{"formula": "CrP2N5", "sg": "P21/c", "xc": "HSE06+D3", "theoretical Eg^dir [eV]": 2.70, "ρ [g/cm³]": 3.40}
{"formula": "YAlMoN4", "sg": "I222", "xc": "r²SCAN", "ρ [g/cm³]": 4.74, "atomization energy per atom [eV/atom]": 5.46}
{"formula": "CdAl2SnAs4", "sg": "Pmn21", "xc": "HSE", "theoretical Eg^dir [eV]": 1.49}
{"formula": "CoNi3Si8", "sg": "Pm-3m", "xc": "PBEsol+DMFT at 600 K with a fixed double counting, paramagnetic", "gap in the paramagnetic DMFT spectral function [eV]": 0.0, "m*/m_DFT from DMFT": 1.08, "linear specific-heat coefficient γ (DMFT, per f.u.) [mJ/(mol K²)]": 5.2, "largest unscreened (instantaneous) local moment along one axis within DMFT [Bohr magnetons]": 1.28, "maximum single-axis long-lived local moment of the paramagnetic phase from DMFT [Bohr magnetons]": 0.03}